Calculated properties

Formula & Symmetry & Case & Theory & Remark & Result \\
\hline
CBrN & I4mm & - & DFT-LDA & doubtful & direction-averaged hole mass m$_{h}$ (harmonic mean) 1.369 m0 \\
Mg2GeO4 & I4/mmm & - & r2SCAN meta-GGA & - & direction-averaged hole mass m$_{h}$ (harmonic mean) 1.250 m0; median optical transition energy 11.52 eV \\
ordered RbTa$_{0.5}$Nb$_{0.5}$O$_{3}$ & Imm2, No. 44 & [010]–[100] shear strain: +1.12% & TASK & doubtful & direction-averaged hole mass m$_{h}$ (harmonic mean) 1.701 m0 \\
Cs$_{2}$H$_{2}$SSe & P$\bar{1}$, No. 2 & P$\bar{1}$ chemical order, 100% hetero-pairs & TASK & doubtful & direction-averaged hole mass m$_{h}$ (harmonic mean) 1.544 m0 \\
ordered Al$_{0.25}$Sc$_{0.5}$In$_{0.25}$N & P2/m, No. 10 & - & DFT (PBEsol) & doubtful & direction-averaged hole mass m$_{h}$ (harmonic mean) 0.460 m0 \\
As$_{2}$BGa$_{2}$P & Imm2, No. 44 & +2% equibiaxial strain in (001) & r2SCAN meta-GGA & - & direction-averaged hole mass m$_{h}$ (harmonic mean) 0.182 m0; E(ε) − E(0) 7.724 meV atom⁻¹; average in-plane stress (σ$_{xx}$ + σ$_{yy}$)/2 (tensile > 0) 3.250 GPa \\
C$_{8}$H$_{7}$NO$_{2}$ & P2$_{1}$, No. 4 & - & HSE06+D3(BJ) & doubtful & direction-averaged hole mass m$_{h}$ (harmonic mean) 2.076 m0 \\
C$_{8}$H$_{18}$N$_{2}$Te$_{4}$ & C2/m, No. 12 & under an applied pressure of 1 GPa & TASK & - & direction-averaged hole mass m$_{h}$ (harmonic mean) 2.831 m0 \\
Li$_{4}$Nb$_{4}$O$_{7}$S & Cm, No. 8 & +2.25% equibiaxial strain in (001) & DFT (PBEsol) & - & direction-averaged hole mass m$_{h}$ (harmonic mean) 0.704 m0; E(ε) − E(0) 8.953 meV atom⁻¹; average in-plane stress (σ$_{xx}$ + σ$_{yy}$)/2 (tensile > 0) 6.323 GPa \\
Ti3ZrS8 & R-3m & - & r²SCAN+D3(BJ) & - & direction-averaged hole mass m$_{h}$ (harmonic mean) 0.267 m0 \\
C$_{7}$H$_{6}$As$_{2}$ & P2$_{1}$, No. 4 & lattice parameters set to C$_{7}$H$_{6}$P$_{2}$ values & rVV10 & doubtful & direction-averaged hole mass m$_{h}$ (harmonic mean) 1.506 m0 \\
Cl$_{5}$Cs$_{2}$Tl & I4mm, No. 107 & +0.75% [110] uniaxial strain & DFT (PBEsol) & - & direction-averaged hole mass m$_{h}$ (harmonic mean) 2.003 m0; E(ε) − E(0) 0.027 meV atom⁻¹; σ (uniaxial, tension positive) 0.072 GPa \\
NiAs-type MgTe & - & +1% strain along [1$\bar{1}$00], no Poisson relaxation & DFT (PBEsol) & - & direction-averaged hole mass m$_{h}$ (harmonic mean) 0.286 m0; E(ε) − E(0) 0.627 meV atom⁻¹; σ (uniaxial, tension positive) 0.796 GPa \\
O$_{3}$W & P$\bar{4}$2$_{1}$m, No. 113 & [110]–[001] shear strain: +3% & r2SCAN meta-GGA & doubtful & direction-averaged hole mass m$_{h}$ (harmonic mean) 1.656 m0 \\
ordered BaCl$_{1.5}$Br$_{0.5}$ & P$\bar{3}$m1, No. 164 & - & r2SCAN meta-GGA & - & direction-averaged hole mass m$_{h}$ (harmonic mean) 1.056 m0 \\
CaSe$_{2}$ & Pna2$_{1}$, No. 33 & - & mBJ & - & direction-averaged hole mass m$_{h}$ (harmonic mean) 0.569 m0 \\
CsK2InBr4 & I4/mmm & - & r2SCAN meta-GGA & - & direction-averaged hole mass m$_{h}$ (harmonic mean) 0.511 m0 \\
C$_{4}$H$_{6}$N$_{6}$O$_{3}$ & C2/c, No. 15 & - & r²SCAN+D3(BJ)-ATM & doubtful & direction-averaged hole mass m$_{h}$ (harmonic mean) 4.915 m0 \\
C$_{3}$H$_{6}$MoN$_{2}$O$_{6}$ & P2$_{1}$/m, No. 11 & under an applied pressure of 4.5 GPa & HSE06 hybrid DFT & doubtful & direction-averaged hole mass m$_{h}$ (harmonic mean) 2.009 m0 \\
BaF$_{4}$Mg & Cmcm, No. 63 & +1% [010] uniaxial strain & DFT-LDA & doubtful & direction-averaged hole mass m$_{h}$ (harmonic mean) 7.518 m0 \\
Ba$_{2}$Lu$_{2}$O$_{5}$ & C2/m, No. 12 & - & SCAN & doubtful & direction-averaged hole mass m$_{h}$ (harmonic mean) 1.568 m0 \\
GaO$_{3}$Sn & P$\bar{3}$1m, No. 162 & - & r²SCAN+D3(BJ) & - & direction-averaged hole mass m$_{h}$ (harmonic mean) 0.818 m0 \\
CSe2 & P42/mnm & at 1 GPa & SOGGA & doubtful & direction-averaged hole mass m$_{h}$ (harmonic mean) 0.757 m0 \\
rock-salt NaCl & Fm-3m & - & r2SCAN meta-GGA & - & direction-averaged hole mass m$_{h}$ (harmonic mean) 1.294 m0 \\
Ag$_{3}$PS$_{4}$ & Pmn2$_{1}$, No. 31 & [001]–[010] shear strain: +6.75% & DFT (PBEsol) & - & direction-averaged hole mass m$_{h}$ (harmonic mean) 0.843 m0; E(ε) − E(0) 3.919 meV atom⁻¹; τ 0.896 GPa \\
HfLu$_{2}$O$_{6}$Sr & R$\bar{3}$, No. 148 & - & DFT (PBEsol) & - & direction-averaged hole mass m$_{h}$ (harmonic mean) 3.150 m0 \\
C$_{6}$H$_{7}$NSe$_{3}$ & P2$_{1}$/m, No. 11 & - & HSE06+D3 & doubtful & direction-averaged hole mass m$_{h}$ (harmonic mean) 1.240 m0 \\
ordered W$_{0.5}$Mo$_{0.5}$O$_{3}$ & - & freestanding sheet, under an in-plane biaxial strain of +1.6% & DFT-LDA & - & direction-averaged hole mass m$_{h}$ (harmonic mean) 1.228 m0 \\
C$_{20}$H$_{24}$N$_{4}$O$_{10}$ & P$\bar{1}$, No. 2 & - & PBEsol+D3(BJ) & doubtful & direction-averaged hole mass m$_{h}$ (harmonic mean) 4.075 m0 \\
PtS$_{6}$Se$_{2}$Zr$_{3}$ & P3m1, No. 156 & -1.5% equibiaxial strain in (0001) & rev-vdW-DF2 & doubtful: the gap is so narrow that the bands may be inverted & direction-averaged hole mass m$_{h}$ (harmonic mean) 1.782 m0 \\
CaMg$_{5}$Se$_{6}$ & C2/m, No. 12 & -0.8% equibiaxial strain in (100) & WC & - & direction-averaged hole mass m$_{h}$ (harmonic mean) 0.366 m0; E(ε) − E(0) 1.109 meV atom⁻¹; average in-plane stress (σ$_{xx}$ + σ$_{yy}$)/2 (tensile > 0) -1.054 GPa \\
C$_{10}$H$_{8}$I$_{2}$N$_{2}$Pt & C2/c, No. 15 & under an applied pressure of 4 GPa & r²SCAN+D3(BJ) & doubtful & direction-averaged hole mass m$_{h}$ (harmonic mean) 2.128 m0 \\